Computed values

atomic fluorine incorporated interstitially just below the Al-terminated (100) facet of NiAl, F coverage 4.5 atoms/nm² (3 per cell), most weakly bound atom at its most stable site 2.15–4.3 Å below the surface, the rest staying adsorbed by rev-vdW-DF2 -> lowest of three vibrational eigenfrequencies with only the F atom free to move 183 cm^-1, second lowest of the three F normal-mode frequencies in a rigid host 339 cm^-1, frozen-host frequency of the hardest of the three vibrational modes of the fluorine atom 428 cm^-1
a-In–Ga–Zn–O with cation ratio In:Ga:Zn = 2:1:1, O vacancy with one H 3.2 Å away (charge 0; as H on metal; the missing O was bonded to 2 Ga and 1 Zn; the metals nearest to the vacant site are Ga at 1.8 Å, In at 1.9 Å, Zn at 1.9 Å, Ga at 3.2 Å and Ga at 3.3 Å) by HSE06 on r²SCAN geometries (remark: not checked against measurements; a learned potential made the glass; this form is never the stable one in HSE06) -> RMS field spread σ_B of the whole In, Ga and H EPR hyperfine pattern about its center of gravity 107.6 mT, standard deviation of the full EPR spectrum due to In, Ga and H hyperfine splittings excluding the largest-contributing nucleus 67.2 mT, fractional spin participation ratio in a supercell of approximately 170 atoms 0.041
GaAs (F-43m) with Ti on 3.12% of the Ga sites (6.9×10²⁰ cm⁻³), periodic array of neutral dopants, at the undoped r2SCAN lattice, site symmetry -42m, no spin-orbit coupling by LAK on r²SCAN geometries (remark: not checked against measurements; another form is close in energy, and other methods may prefer it; other states lie between the host-like edges) -> calculated bandgap shift upon doping, measured between the host-like band edges 0.141 eV
ZrO₂(001) (monoclinic, hydroxylated, 7.5 bridging OH/nm²), band of the rock of CH3 bonded to Si (mixed with the antisymmetric Si-C stretch of CH3 bonded to Si; bend of OH bonded to two Zr; the 3rd highest in wavenumber of 3 such; 2 modes per cell) at the reacting site after the step O-H* + SiMe3(NMe2) → O-SiMe3* + HNMe2, cell area 1.1 nm² by PBEsol (remark: not checked against measurements; the product may have lower forms; rough, from few k-points) -> IR band intensity per simulation cell (sum over both field directions parallel to the surface) 220 km/mol